Simulation summary

At the hybrid DFT (HSE06) level, a vacant Zn site complexed with Cl on the Se site in zinc blende ZnSe (space group F4̄3m) (remark: the host may rearrange around Cl_Se–v_Zn(+1); shallow levels aren't counted) shows a highest stable charge state of 1 e.
At the DFT (r2SCAN) level, rhombohedral LaCuO₃ (112̄0) (top layer 2 O, then O) shows a surface energy per unit area of 1.25 J/m2.
According to hybrid DFT (HSE06), N on O's site next to Y on Hf's site in monoclinic HfO2 (space group P21/c) (remark: the host may rearrange around N_O–Y_Hf(+2)) has a total magnetisation (charge state +2) of 0 μ_B.
According to DD-RSH-CAM, C on the O site in BaWO₄-II (4e site (0.22, 0.73, 0.55)) has a charge-state transition level (4+/3+) referenced to the VBM of 3.69 eV, a charge-state transition level (4+/3+) under the CBM of 2.85 eV, a charge-state transition level (+/0) referenced to the VBM of 4.25 eV, a charge-state transition level (+/0) under the CBM of 2.29 eV, a charge-state transition level (0/2-) referenced to the VBM of 4.54 eV and a charge-state transition level (0/2-) under the CBM of 2.00 eV.
According to hybrid DFT (HSE06), In₂GaAs₃ (001) (space group I4̄m2) (top layer half a plane of Ga, then As, from the bulk band edges) has an electron affinity χ of 4.48 eV.
At the DFT (r2SCAN) level, a neutral vacant P site in quartz-type BPO₄ (space group P3₁21) (under phosphorus-rich conditions) shows a defect formation energy of 13.48 eV.
According to r2SCAN with HSE06 band edges, a vacant O site in TlHCO₂ (space group Pnna) (Δμ from equilibrium with the host's decomposition products) has a formation energy with the Fermi level at midgap of 2.68 eV.
At the hybrid DFT (HSE06) level, N on the O site in zircon (ZrSiO₄) shows a charge-state transition level (0/-) referenced to the VBM of 2.48 eV and a charge-state transition level (0/-) under the CBM of 3.96 eV.
At the r2SCAN with HSE06 band edges level, a vacant O site in ordered Sr₀.₂Ca₀.₈O (space group C2/m) (Wyckoff position 2c at (0, 0, 0.5)) (remark: further charges may be stable) shows a PL FWHM (300 K, electron capture, initial charge +2) of 0.56 eV.
At the r2SCAN with HSE06 band edges level, As on the Ge site in Sr₃Al₃Ge₂SbO₁₄ (space group P321) shows a charge-state transition level (+/-) referenced to the VBM of 4.08 eV and a charge-state transition level (+/-) under the CBM of 1.38 eV.
According to r2SCAN+rVV10, Ag(AsF₆)₂ (21̄0) (space group P1̄) (top layer 2 F (out of Ag(AsF6)2), then AgAs2F10 (out of Ag(AsF6)2) and Ag(AsF6)2) has a surface energy per unit area of 0.27 J/m2.
According to hybrid DFT (HSE06), LaYTe₃ (001) (space group Cmcm) (top layer half a plane of LaTe, then Te, from the bulk band edges) has an electron affinity χ of 4.24 eV.
According to r2SCAN+rVV10, Mg₂SnBr₆ (space group P3̄1m) has a computed E_g of 3.13 eV.
According to r2SCAN with HSE06 band edges, P on the S site in Sc₂S₃ (space group Fddd) (32h position, fractional coordinates 0.12, 0.37, 0.21) (remark: further charges may be stable) has a number of unpaired electrons in the +3 charge state of 0.00, a number of unpaired electrons in the 0 charge state of 1 and a number of unpaired electrons in the -1 charge state of 0.00.
According to DFT (r2SCAN), the (001) surface of Ce2IrIn8 (space group P4/mmm) (ending in CeIn over 2 In and, on the other side, ending in 2 In over CeIn) has an averaged surface energy E_surf of 0.86 J/m2 and an average tensile surface stress (τ_11 + τ_22)/2 of 1.1 N/m.
According to r2SCAN with HSE06 band edges, O vacancy in dolomite CaMg(CO3)2 (space group R-3) has a charge-state transition level (-/2-) referenced to the VBM of 7.11 eV and a charge-state transition level (-/2-) under the CBM of 0.10 eV.
At the r2SCAN+rVV10 with HSE06 band edges level, a vacant Se site in SrAu₂SnSe₄ (space group I222) (in the growth limit that most favours this defect) (remark: further charges may be stable) shows a defect formation energy ΔH_D,q (q = 0, E_F = E_V) of 1.12 eV.
According to r2SCAN+rVV10 with HSE06 band edges, P on Se's site in CdIn4P4Se (space group R3m) (in the growth that favours it most) has a defect formation energy ΔH_D,q (q = +1, E_F = E_V) of 1.56 eV, a defect formation energy ΔH_D,q (q = 0, E_F = E_V) of 1.02 eV and a defect formation energy ΔH_D,q (q = -1, E_F = E_V) of 1.07 eV.
According to r2SCAN+U, TiVF₆ (210) (space group Fm3̄m) (top layer F (out of TiVF₄), then half a plane of F, TiVF₃ (out of TiVF₄) and 2 F) has an outward shift δz of outer F atoms with respect to mid-slab of -0.03 Å.
According to DFT (r2SCAN), Cu₃V₂O₉(O₂) (space group C2/m) has an average volume per atom of 13.7 Å³ per atom.
As measured, In2S3 (I41/amd) has a formation enthalpy of -82.8 kcal/mol, or -0.718 eV/atom (Knudsen mass spectrometry). At the DFT (r2SCAN) level, beta-In₂S₃ shows an E_form of -0.77 eV atom⁻¹.
According to DFT (r2SCAN), a neutral vacant O site in La₂Fe₂O₃S₂ (space group I4/mmm) (Wyckoff position 2a at (0, 0, 0), O-rich limit) has a defect formation energy of 4.22 eV.
At the DFT (r2SCAN) level, hole self-trapping in Ba₃ZnON₂ (space group P4/mmm) (remark: no self-trapped carrier was found) shows a polaron stabilization energy of 0.00 eV.
According to r2SCAN with HSE06 band edges, F on the Se site in RhPSe (space group P2₁3) (remark: further charges may be stable) has a ZPL (h⁺ capture at q = 0) of 1.50 eV, an E_rel (h⁺ capture at q = 0) of 0.48 eV, a mean energy of the phonons coupled to hole capture by a centre of charge 0 of 18 meV, a lower-bound Huang-Rhys factor for capture of a hole by the defect with charge 0 of 26.7, a classical barrier for nonradiative hole capture in charge state 0 of 0.54 eV and an emission maximum assuming radiative hole capture by a center of charge 0 of 1.02 eV.